Calculations on La at the Hf position neighboring Zr at the Hf position in monoclinic hafnium oxide (net magnetization 1 μB (q = 0), 0 μB (q = -1)) with DD-r²SCAN yield a charge-state transition level (-1/0) referenced to the VBM of 1.20 eV and a charge-state transition level (-1/0) under the CBM of 5.38 eV. Calculations on an ordered monolayer of the amine C18H39N (R-NH2 → RNH2*, R = octadecyl) on clean RuO$_{2}$(110) (Γ = 2.55 molecules nm⁻², 1/cell) with rev-vdW-DF2 (remark: not checked against measurements; r2SCAN+rVV10's magnetism here may be an artefact; without spin, though the layer may be magnetic) yield an energy change per molecule on reaction of the gas with the uncoated surface (negative if energy is released) of -3.54 eV and an energy change per unit area on reaction of the gas with the uncoated surface (negative if energy is released) of -9.0 eV/nm². Calculations on the silyl-transfer reaction SnCl$_{2}$ + SiH$_{2}$Cl$_{2}$ → Sn(SiHCl$_{2}$)Cl + HCl in the gas phase with CCSD(T)//ωB97X-D3(BJ) (remark: not checked against measurements; its basis overbinds saddles with such heavy atoms, so the barrier is probably too low) yield a Δ‡H at 298 K (singlet PES, referenced to separated reactants) of 140.0 kJ/mol. With PBEsol (partly with r²SCAN force constants) + T-matrix and Boltzmann transport, we obtain for S on O's site in rutile SnO2 (P42/mnm) (neutral, 1e20 defects/cm³, averaged over directions) (remark: the same calculation in r2SCAN missed its lab check) a phononic thermal conductivity k$_{ph}$ at 200 K of 44.2 W m-1 K-1, a phononic thermal conductivity k$_{ph}$ at 400 K of 22.3 W m-1 K-1 and a phononic thermal conductivity k$_{ph}$ at 600 K of 14.9 W m-1 K-1. Calculations on Se at the O position in Pb$_{2}$ZrTiO$_{6}$ (PZT 50/50) (No. 160) (9b site, 1 Ti and 1 Zr neighbors at an average distance of 2.05 Å) with DD-RSH-CAM (remark: a lower state may be missing; a further charge may be stable) yield a q$_{max}$ (stable charge states) of 6 e and a lowest charge state that is stable of 0.00 e. With rev-vdW-DF2, we obtain for an ordered monolayer of the sulfonic acid C10H5F17O3S (R-SO3H → RSO3* + ½ H2, R = 1H,1H,2H,2H-perfluorodecyl) on adsorbate-free Al(111) surface (Γ = 3.63 molecules nm⁻², 1/cell) (remark: not checked against measurements) a surface work function prior to functionalisation of 4.27 eV. With HSE06, we obtain for Si on Hf's site next to Ti on Hf's site in HfSiO4 (I41/amd) (charge +1, spin 1/2, about C1 symmetry, nucleus: O with 1 Si at 1.56 Å and 1 Hf at 2.01 Å, 2.63 Å from the atom with the most spin) a ¹⁷O isotropic hyperfine coupling constant of -4.72 MHz, an anisotropic part b of the ¹⁷O hyperfine interaction (A∥ = a$_{iso}$ + 2b) of -7.99 MHz, an eQV_zz/h at the ¹⁷O nucleus of -3.55 MHz, an electric field gradient asymmetry parameter of 0.22, a spin density integrated over the atom's Voronoi cell of 0.044 electrons and a s-projected spin magnetization within the atom's PAW sphere of 0.001 electrons. Calculations on W on In's site next to Zn on Ga's site in InGaZnO4 (P2/m) (Ga and Zn ordered in rows, charge +1, spin 1/2, on the In site with 6 O at a mean 2.19 Å, about C1 symmetry, nucleus: Zn with 4 O at 1.96 to 2.04 Å, 3.61 Å from the atom with the most spin) with HSE06 (remark: the isotropic part lacks core polarization) yield an a$_{iso}$(⁶⁷Zn) of 5.14 MHz and an axial component (A∥ − A$_{iso}$)/2 of the ⁶⁷Zn hyperfine tensor of 0.29 MHz. With r2SCAN, we obtain for the Pd interstitial in AlNTi$_{2}$ (No. 194) (remark: not checked against measurements) a heat of solution of Pd from bulk palladium of 0.73 eV. Calculations on an O atom (bonded to 1 In and 3 Zn; 3.11 Å from the defect) at an O vacancy (charge 0; the missing O was bonded to 2 In and 2 Zn; nearest metals In at 1.8 Å, Zn at 1.8 Å, Zn at 2.5 Å, In at 2.7 Å and Zn at 3.1 Å) in amorphous In-Zn oxide (In:Zn = 1:2) with r2SCAN (remark: not checked against measurements; a learned potential made the glass; with the core hole its sign may differ) yield an initial-state O 1s binding energy relative to the average for oxygen in the defect-free film of -0.16 eV and an O 1s BE shift (initial state only, same atom, defective minus pristine) of 0.18 eV. Calculations on an O vacancy with added S near the interface of SiO2 on Si0.75Ge0.25(001) strained to Si (0.3 Å into the Si0.75Ge0.25 from interface 1) with HISS (remark: one site in one model; not checked against measurements) yield a passivation reaction energy (negative if exothermic) exchanging atoms with orthorhombic S8 (Fermi level at mid-gap of Si0.75Ge0.25) of -2.15 eV and a passivation reaction energy (negative if exothermic) from H2S, releasing H2 (Fermi level at mid-gap of Si0.75Ge0.25) of -1.65 eV. Calculations on the ligand transfer F* + SiHCl(CH3)2 → H* + SiFCl(CH3)2, which hands H to a top Al atom (originally bonded to 6 F) on (01-12) surface of α-AlF$_{3}$ at its hexacoordinate site (lateral cell area of 1.92 nm²) with RPBE//r²SCAN+rVV10 (remark: r2SCAN+rVV10 missed its lab check on barriers; a higher saddle may lie on the way; a lower path may exist; the barrier may be largely the molecule's release from another site) yield an intrinsic barrier from the adsorbed state of 0.93 eV, an E$_{TS}$ relative to the separated reactants of 0.88 eV, a reverse reaction barrier with the products still adsorbed of 0.82 eV and a largest cumulative energy rise from any state to a later one on the reaction and desorption pathway of 0.93 eV. Calculations on C_O + H near the a-Al$_{2}$O$_{3}$/bixbyite-In$_{2}$O$_{3}$(001) interface (d$_{int}$ = 0.4 Å (in a-Al$_{2}$O$_{3}$, from interface #1)) with r2SCAN (remark: one site in one model; the defect moves or rebonds away from this site; the passivant doesn't stay bonded at the defect; a nearby site is lower; a lower state of another sort isn't counted; includes a wider rearrangement of the stack; an unsure charge correction; its depth differs with its charge; not checked against measurements) yield an E$_{b}$(H) (isolated-atom reference, E$_{F}$ = E$_{V}$ of bixbyite In$_{2}$O$_{3}$, positive if bound) of 4.48 eV. Calculations on an O atom (neighbours Ga at 1.75 Å (which has 4 O), Ga at 1.82 Å (3 O); 2.9 Å from the defect) at an O vacancy holding one H (charge -1; as H on metal; the missing O was bonded to 3 Ga; nearest metals Ga at 1.9 Å, Ga at 1.9 Å, Ga at 2.0 Å, Ga at 2.6 Å and Ga at 3.2 Å) in amorphous form of Ga$_{2}$O$_{3}$ with r²SCAN ΔSCF (remark: not checked against measurements; a learned potential made the glass; metals trap two of the electrons; without the cell's charged background, about 0.2 eV higher per unit of positive charge) yield an O 1s core-level binding energy shift relative to the O average in the defect-free film of -0.86 eV. Calculations on CO-precovered Ir(111) (3.9 CO per nm²) with adsorbed COOH (simulation cell of 1.03 nm² in the surface plane) with optB88-vdW//rev-vdW-DF2 (remark: the same calculation in rev-vdW-DF2 missed its lab check on clean surfaces) yield a formation energy E$_{f}$ with respect to gaseous H$_{2}$O, CH$_{4}$ and H$_{2}$ of 1.15 eV and an E$_{ads}$ − E$_{ads}$(clean surface), positive if weaker of 0.17 eV. With transition-state theory on rev-vdW-DF2//r²SCAN+rVV10, we obtain for the reaction SiH2Cl* → SiH2* + Cl* (further dissociation; following SiH2Cl2 → SiH2Cl* + Cl*; the grafted Si is bonded to three Co of the surface) on clean (0001) surface of Co (0.84 nm² slab cell) (remark: not checked against measurements) a common logarithm of the reaction rate constant over the barrier (s⁻¹) at T = 100 °C of 9.8, a common logarithm of the reaction rate constant over the barrier (s⁻¹) at T = 200 °C of 10.4, a common logarithm of the reaction rate constant over the barrier (s⁻¹) at T = 300 °C of 10.8 and a common logarithm of the reaction rate constant over the barrier (s⁻¹) at T = 400 °C of 11.1. Calculations on the reaction Cu(hfac)(cod)* → Cu(CF3C(O)CC(CF3)O)(cod)* + H* on Al-terminated θ-CuAl2(001) precovered with 3.8 C2H5 per nm² (1.83 nm² cell, cod: 1,5-cyclooctadiene, hfac: hexafluoroacetylacetonate) with r²SCAN+rVV10//rev-vdW-DF2 (remark: the same calculation in rev-vdW-DF2 missed its lab check on clean surfaces' barriers; the layer rearranges into a higher form than its reference, and a lower one may exist; an adsorbed state may be short-lived; it may split as it lands; the surface itself rearranges) yield an activation barrier relative to the adsorbed reactant of 2.43 eV. With DD-PBE0 on HSE06 geometries, we obtain for Co at the Al position in alpha-alumina (charge -2, spin 1, about C3 symmetry, nucleus: Al with 6 O at 1.90 to 1.93 Å, 2.6 Å from the atom with the most spin) a ²⁷Al nuclear quadrupole coupling constant (NQCC) of 1.22 MHz and a spin density integrated over the atom's Voronoi cell of -0.003 electrons. With RPBE + harmonic transition-state theory on rescaled r²SCAN geometries and vibrations, we obtain for Ar migration by the interstitial mechanism in Ti (P63/mmc) (in the slowest direction, along [001]) (remark: not checked against measurements; most of the impurity would be trapped at vacancies, so a measured diffusivity would be lower) a log10 diffusivity (m²/s, T = 100 °C) of -17.6, a log10 diffusivity (m²/s, T = 400 °C) of -12.3, a log10 diffusivity (m²/s, T = 800 °C) of -9.9, a diffusion E$_{a}$ (local Arrhenius slope, 400 °C) of 0.87 eV and a log10 D$_{0}$ (D$_{0}$ in m²/s, T = 400 °C) of -5.8. With LDA, we obtain for CuInP$_{2}$Se$_{6}$ monolayer, CuInP$_{2}$S$_{6}$ structure type (biaxially strained by -1%, optimized starting from a polar structure, up-polarized) (remark: the same calculation in r2SCAN+rVV10 missed its lab check) a signed offset of the mobile cation above the layer's midplane of 1.304 Å. Calculations on Zr adatom on freestanding 1H-MoS$_{2}$ (monolayer) with one Mo atom substituted by Re (at its adsorption site) with r²SCAN+rVV10 (remark: this method missed its lab check) yield an out-of-plane distance from the centre plane of the sheet of 2.48 Å. With PW6B95-D3(BJ)//ωB97X-D3(BJ), we obtain for the product complex of the gas-phase oxygen transfer Rh(acac)(cod) + N2O → RhO(acac)(cod) + N2 (singlet; acac: acetylacetonate, cod: 1,5-cyclooctadiene) (remark: not checked against measurements; spin-contaminated) an enthalpy at 298 K with respect to the infinitely separated reactants of 56.0 kJ/mol. With one-shot HSE06 on r²SCAN+rVV10 orbitals and geometries, we obtain for a freestanding Hf$_{0.5}$Zr$_{0.5}$O$_{2}$ membrane with (001) faces and 2 cation layers, derived from the tetragonal P42/nmc polymorph (cations ordered in alternating Hf and Zr planes, 2 H$_{2}$O added to each face of the 26 Å² surface cell, Miller indices for a 3.6 × 3.6 × 5.2 Å cell) (remark: the same calculation in r2SCAN+rVV10 missed its lab check; it may have no barrier to the lower form; only metastable) a surface energy per unit area (mean of both faces, relative to the crystal and free H2O at 0 K) of 0.14 J m-2. Calculations on a freestanding 2.93 nm thick membrane with (010) surface orientation, made of TiSi$_{2}$ (titanium disilicide) (No. 63) (21 atomic planes, Si termination top and bottom, bulk-truncated d$_{12}$(Si–Ti) = 1.99 Å, 300 K, I ∥ [100]) with PBEsol on rescaled r²SCAN geometries (remark: not checked against measurements) yield a ballistic conductance per unit width at E − E$_{F}$ = -0.2 eV of 17.3 G₀/nm, a ballistic conductance per unit width at E − E$_{F}$ = -0.1 eV of 16.0 G₀/nm, a ballistic conductance per unit width at E − E$_{F}$ = +0.1 eV of 15.2 G₀/nm and a ballistic conductance per unit width at E − E$_{F}$ = +0.2 eV of 14.2 G₀/nm. Calculations on Ga diffusion via vacancies in IrO$_{2}$ (iridium oxide) (No. 136) (Ir-site substitutional–vacancy pair, vacancy also on the Ir site) with r2SCAN (remark: this method missed its lab check) yield a Q at fixed vacancy concentration of 4.82 eV. Calculations on HCOO adsorbed on Ru(10-15) precovered with 1.2 dmbd per nm² (1.69 nm² cell, dmbd: 2,3-dimethylbutadiene) with optB88-vdW//rev-vdW-DF2 (remark: the same calculation in rev-vdW-DF2 missed its lab check on clean surfaces; the clean surface's cell may differ in width) yield an E$_{ads}$ − E$_{ads}$(clean surface), positive if weaker of -0.05 eV. With r²SCAN ΔSCF, we obtain for Bi at the Ti position in anatase titanium dioxide (charge -1, atom: Ti with 6 O at 1.91 to 2.01 Å, 3.2 Å from the defect) (remark: such values missed their lab check, which had only other elements) a Ti 2p core-level shift relative to the perfect crystal of -0.57 eV, an initial-state Ti 2p binding-energy shift with respect to the pristine crystal of -0.33 eV and a screening contribution to the Ti 2p binding-energy shift with respect to the pristine crystal of -0.24 eV. With r²SCAN+rVV10//rev-vdW-DF2, we obtain for SiHCl3 adsorbed on Ni/Si-terminated NiSi(111) precovered with 1.9 dmap per nm² (1.54 nm² cell, dmap: 1-dimethylamino-2-propoxide) (remark: the same calculation in rev-vdW-DF2 missed its lab check on clean surfaces; the layer has a lower arrangement that the search missed) an E$_{ads}$ (negative if bound) of -0.42 eV. With a mean-field microkinetic model on rev-vdW-DF2 (worse than guessing on published processes), we obtain for thermal ALD of TiN on N/Ti-terminated TiN(100) from TiCpCl3, then H2, then NH3 (doses: 10 Pa for 2 s then 100 Pa for 10 s then 100 Pa for 10 s, with 5 s purges) (remark: this model missed its lab check; the model lacks some of a nitride's states, so a lack of growth may be false; the model has no sink for the precursor's carbon, so any that stays limits growth; no growth of TiN; that may be false, as this functional puts deposition too far uphill) a net N atom uptake per ALD cycle at 100 °C of 0.00 atoms/nm², a net Ti atom uptake per ALD cycle at 100 °C of 0.00 atoms/nm², a net N atom uptake per ALD cycle at 200 °C of 0.00 atoms/nm², a net Ti atom uptake per ALD cycle at 200 °C of 0.00 atoms/nm², a net N atom uptake per ALD cycle at 300 °C of 0.00 atoms/nm² and a net Ti atom uptake per ALD cycle at 300 °C of 0.00 atoms/nm². Calculations on the gas-phase dissociative ionization e⁻ + Pt(OH)(dmap) → Pt(dmap) + OH⁺ + 2 e⁻ (dmap: 1-dimethylamino-2-propoxo) with r²SCAN-D4//ωB97X-D3(BJ) (remark: not checked against measurements) yield a 0 K thermochemical threshold energy of 17.15 eV. With r²SCAN+rVV10, we obtain for Mg-doped tetragonal (P42/nmc) Hf$_{0.5}$Zr$_{0.5}$O$_{2}$ with Mg on 6.25% of cation sites and compensating vacancies on 3.12% of O sites (-2% biaxial strain relative to the polar phase's (111) plane, lowest-energy orientation for this phase, one Hf$_{15}$Zr$_{15}$Mg$_{2}$O$_{62}$ SQS cell) (remark: the tetragonal cell is distorted, and is tetragonal only on average) an effective coordination number (ECN) of O of 3.4 and a mean interatomic distance from O to its bonded neighbors of 2.135 Å. Calculations on an O atom (neighbours In at 2.06 Å (which has 5 O), In at 2.08 Å (5 O), In at 2.17 Å (4 O); 2.54 Å from the defect) at interstitial H (charge -1; as H on metal; nearest metals In at 1.9 Å, Zn at 2.0 Å, In at 2.2 Å, In at 3.0 Å and In at 3.4 Å) in amorphous In-Zn mixed oxide with a molar In-to-Zn ratio of 1:1 with LAK ΔSCF on r²SCAN geometries (remark: not checked against measurements; a learned potential made the glass; usually not the lowest form at this charge; includes a lasting rearrangement of the glass; without the cell's charged background, about 0.2 eV higher per unit of positive charge) yield an O 1s core-level binding energy shift relative to the O average in the defect-free film of -0.32 eV.